a neutral H atom interacting with a neutral Au atom in vacuum (spin treatment: unrestricted, state: lowest found) was studied in scalar-relativistic r2SCAN, where its spin-squared expectation value ⟨S²⟩ at 1.3 Å equals 0.00.

The point defect Pd_C in 3C-SiC was studied in G0W0 from r2SCAN + r2SCAN relaxation energies (remark: less sure for a partly filled d or f shell; not converged with the cell's size; not checked against measurements), where its ε(2+/+) − Ev equals 1.75 eV and its ε(+/0) − Ev equals 2.12 eV.

Within LAK on r2SCAN geometries, a Zn atom (bonded to 4 O; 2.55 Å from the defect) at an O vacancy holding two H (charge +2; as one H on metal and a hydroxyl; the missing O was bonded to 2 In, 1 Ga and 1 Zn; nearest metals Ga at 1.7 Å, Zn at 2.2 Å, In at 2.3 Å, In at 2.3 Å and In at 3.7 Å) in InGaZnO₄ quenched into the amorphous state at 270 K ps⁻¹ (remark: such values missed their lab check; a learned potential made the glass) is found to have an electric quadrupole interaction constant C_Q(⁶⁷Zn) of -36.8 MHz.

a regular near-interface Si-Si bond in a nitrided-SiO₂/Si(001) stack (1.2 Å into the Si from interface 1, total charge 0, reaction: Si-Si + HF → Si-F + H-Si) was studied in r2SCAN + harmonic transition-state theory (remark: one path at one site in one model; only H's modes are counted; no tunnelling; not checked against measurements), where its forward kinetic isotope effect, kH/kD, at 125 °C equals 4.3, its forward kinetic isotope effect, kH/kD, at 400 °C equals 2.5, its H/D KIE for the reverse step at 125 °C equals 2.0 and its H/D KIE for the reverse step at 400 °C equals 1.6.

The point defect Co_C in cubic diamond (C) (N_defect = 1e20 cm^-3, charge state +1, free-carrier scattering omitted) was studied in HSE06 (partly with r2SCAN force constants) + T-matrix and Boltzmann transport (remark: the same calculation in r2SCAN missed its lab check on dopants that give free carriers; from a small supercell, whose images affect the defect strongly), where its lattice thermal conductivity (T = 300 K, boundary mean free path Λb = 20 nm) equals 65.3 W/(m K), its lattice thermal conductivity (T = 300 K, boundary mean free path Λb = 100 nm) equals 182 W/(m K) and its lattice thermal conductivity (T = 300 K, boundary mean free path Λb = 1000 nm) equals 364 W/(m K).

gaseous SiClBr3 (name: tribromochlorosilane) was studied in ωB97M-V//ωB97X-D3(BJ), where its Br 4p component of the MO emptied upon vertical ionization equals 100 % and its root-mean-square radius of the orbital emptied on vertical ionisation equals 2.4 Å.

Within ωB97M-V//r2SCAN+rVV10, the etch step (*O)3Si(OH) + HF(g) + H2O(g) → (*O)3SiF + H2O(g) + H2O(g) (HF replacing OH, with H2O as the proton's relay) on amorphous SiO₂ surface with an OH density of 4.1 nm⁻² (initial Si site coordination: 4 O at 1.59/1.61/1.64/1.65 Å, A_cell = 1.45 nm²) (remark: r2SCAN+rVV10 missed its lab check on barriers; one patch of a glass that a learned potential made; one site of one small amorphous model; the surface is metastable, as it has a lower form) is found to have an E(TS) − E(adsorbed state) of 1.23 eV, a transition state energy with respect to the separated reactants of 0.03 eV and an ETS − E_intermediate for the reverse step of 1.03 eV.

gaseous SiI(OMe)2 (name: iododimethoxosilicon) was studied in binary-encounter-Bethe (BEB) theory on Hartree-Fock orbitals with an ωB97M-V threshold (remark: not checked against measurements), where its total EI cross section (8 eV) equals 0.0389 Å², its total EI cross section (10 eV) equals 0.347 Å², its total EI cross section (12 eV) equals 1.26 Å², its total EI cross section (15 eV) equals 3.12 Å², its total EI cross section (20 eV) equals 6.44 Å² and its total EI cross section (30 eV) equals 11.4 Å².